Calculated properties

LDA gives a sheet of RhSb3S8 (R-3m) (1 layer) a calculated E_g of 0.00 eV.